Within r2SCAN + transition-state theory, an O vacancy in amorphous InGaZnO4 of low density (5.24 g/cm³) (mean over sites) (remark: a learned potential made the glass; not checked against measurements) is found to have a log10 k_hop(100 °C) in s⁻¹, minimum-Em vacancy jump, vacancy charge +2 of 3.4.
Within HSE06 (relaxed in HSE06) + transition-state theory with r2SCAN prefactors, interstitial H in amorphous In-Al oxide (In:Al = 2:1) (mean over sites) (remark: a learned potential made the glass; not checked against measurements) is found to have a log₁₀ Γ (Γ in s⁻¹), minimum-barrier O-to-O proton hop, charge +1, T = 100 °C of 4.3, a log₁₀ Γ (Γ in s⁻¹), minimum-barrier O-to-O proton hop, charge +1, T = 250 °C of 6.6 and a log₁₀ Γ (Γ in s⁻¹), minimum-barrier O-to-O proton hop, charge +1, T = 400 °C of 8.0.
interstitial F in amorphous Ga-Zn oxide (Ga:Zn = 1:5) (mean over sites) was studied in HSE06 + transition-state theory with r2SCAN prefactors (remark: a learned potential made the glass; not checked against measurements; a lower hop is often missed; one hop doesn't show how mobile it is), where its log10 of the F jump frequency per second via the lowest-barrier path, q = -1, at 100 °C equals 1.7, its log10 of the F jump frequency per second via the lowest-barrier path, q = -1, at 250 °C equals 4.8 and its log10 of the F jump frequency per second via the lowest-barrier path, q = -1, at 400 °C equals 6.6.
Within DD-PBE0 + transition-state theory with r2SCAN prefactors, an interstitial N₂ molecule in amorphous In-Ga-Zn oxide (In:Ga:Zn = 5:1:3) (averaged over sites lining the voids) (remark: a learned potential made the glass; not checked against measurements; a lower hop is often missed; one hop doesn't show how mobile it is) is found to have a decimal logarithm of the lowest-barrier N₂ hopping rate per second at 100 °C, charge 0 of -6.8, a decimal logarithm of the lowest-barrier N₂ hopping rate per second at 250 °C, charge 0 of -1.3 and a decimal logarithm of the lowest-barrier N₂ hopping rate per second at 400 °C, charge 0 of 1.7.
Within HISS + transition-state theory with r2SCAN prefactors, interstitial N₂ in amorphous Ga-Zn-O (Ga:Zn = 5:1) (averaged over sites lining the voids) (remark: a learned potential made the glass; not checked against measurements; a lower hop is often missed; one hop doesn't show how mobile it is) is found to have a decimal logarithm of the lowest-barrier N₂ hopping rate per second at 100 °C, charge 0 of -12.9, a decimal logarithm of the lowest-barrier N₂ hopping rate per second at 250 °C, charge 0 of -5.7 and a decimal logarithm of the lowest-barrier N₂ hopping rate per second at 400 °C, charge 0 of -1.7.
Within HSE06 + transition-state theory with r2SCAN prefactors, interstitial O in amorphous In-Zn-O with an In/Zn atomic ratio of 1/1 (per-site values, averaged) (remark: a learned potential made the glass; not checked against measurements; it may sooner change its charge at most sites; a lower hop is often missed) is found to have a log₁₀ of the minimum-barrier hop rate (per s) of the spare O²⁻ ion, charge -2, at 100 °C of 2.6, a log₁₀ of the minimum-barrier hop rate (per s) of the spare O²⁻ ion, charge -2, at 250 °C of 5.6 and a log₁₀ of the minimum-barrier hop rate (per s) of the spare O²⁻ ion, charge -2, at 400 °C of 7.2.
Within DD-PBE0 + transition-state theory with r2SCAN prefactors, oxygen vacancy in amorphous mixed In–Sn oxide, metal ratio In:Sn = 1:1 (per-site values, averaged) (remark: a learned potential made the glass; not checked against measurements) is found to have a log10 k_hop(100 °C) in s⁻¹, minimum-Em vacancy jump, vacancy charge +2 of 4.3, a log10 k_hop(250 °C) in s⁻¹, minimum-Em vacancy jump, vacancy charge +2 of 6.8 and a log10 k_hop(400 °C) in s⁻¹, minimum-Em vacancy jump, vacancy charge +2 of 8.2.
vacant O site in amorphous Ga–Sn–Zn oxide (Ga:Sn:Zn = 1:2:4) (per-site values, averaged) was studied in r2SCAN + transition-state theory (remark: a learned potential made the glass; not checked against measurements), where its log10 k_hop(100 °C) in s⁻¹, minimum-Em vacancy jump, vacancy charge +2 equals 4.7, its log10 k_hop(250 °C) in s⁻¹, minimum-Em vacancy jump, vacancy charge +2 equals 7.1 and its log10 k_hop(400 °C) in s⁻¹, minimum-Em vacancy jump, vacancy charge +2 equals 8.5.
interstitial O in amorphous In-Ga-O with an In/Ga atomic ratio of 1/1 (per-site values, averaged) was studied in r2SCAN + transition-state theory (remark: a learned potential made the glass; not checked against measurements; it may sooner change its charge at some sites; a lower hop is often missed), where its log₁₀ of the minimum-barrier hop rate (per s) of the spare O²⁻ ion, charge -2, at 100 °C equals 2.0, its log₁₀ of the minimum-barrier hop rate (per s) of the spare O²⁻ ion, charge -2, at 250 °C equals 5.2 and its log₁₀ of the minimum-barrier hop rate (per s) of the spare O²⁻ ion, charge -2, at 400 °C equals 7.0.
oxygen vacancy in amorphous mixed In–Y oxide, metal ratio In:Y = 5:1 (per-site values, averaged) was studied in HISS + transition-state theory with r2SCAN prefactors (remark: a learned potential made the glass; not checked against measurements), where its log10 k_hop(100 °C) in s⁻¹, minimum-Em vacancy jump, vacancy charge +2 equals 3.2, its log10 k_hop(250 °C) in s⁻¹, minimum-Em vacancy jump, vacancy charge +2 equals 6.0 and its log10 k_hop(400 °C) in s⁻¹, minimum-Em vacancy jump, vacancy charge +2 equals 7.5.
O interstitial in amorphous In-Ga-Zn-O (In:Ga:Zn = 4:1:1) (per-site values, averaged) was studied in HSE06 (relaxed in HSE06) + transition-state theory with r2SCAN prefactors (remark: a learned potential made the glass; not checked against measurements; it may sooner change its charge at most sites; a lower hop is often missed), where its log₁₀ of the minimum-barrier hop rate (per s) of the spare O²⁻ ion, charge -2, at 100 °C equals 0.4, its log₁₀ of the minimum-barrier hop rate (per s) of the spare O²⁻ ion, charge -2, at 250 °C equals 4.1 and its log₁₀ of the minimum-barrier hop rate (per s) of the spare O²⁻ ion, charge -2, at 400 °C equals 6.1.
O interstitial in amorphous In-Ga-Zn-O (In:Ga:Zn = 2:3:1) (per-site values, averaged) was studied in HSE06 + transition-state theory with r2SCAN prefactors (remark: a learned potential made the glass; not checked against measurements; it may sooner change its charge at some sites; a lower hop is often missed), where its log₁₀ of the minimum-barrier hop rate (per s) of the spare O²⁻ ion, charge -2, at 100 °C equals 1.4, its log₁₀ of the minimum-barrier hop rate (per s) of the spare O²⁻ ion, charge -2, at 250 °C equals 4.7 and its log₁₀ of the minimum-barrier hop rate (per s) of the spare O²⁻ ion, charge -2, at 400 °C equals 6.5.
Within HSE06 + transition-state theory with r2SCAN prefactors, an interstitial O2 molecule in amorphous In-Ga-Zn oxide (In:Ga:Zn = 1:3:6) (mean over sites beside voids) (remark: a learned potential made the glass; not checked against measurements; only 4 of 8 sites gave a value; it may sooner change its charge at most sites; a lower hop is often missed; one hop doesn't show how mobile it is) is found to have a decimal logarithm of the lowest-barrier O₂ hopping rate per second at 100 °C, charge 0 of -14.9, a decimal logarithm of the lowest-barrier O₂ hopping rate per second at 250 °C, charge 0 of -7.4 and a decimal logarithm of the lowest-barrier O₂ hopping rate per second at 400 °C, charge 0 of -3.2.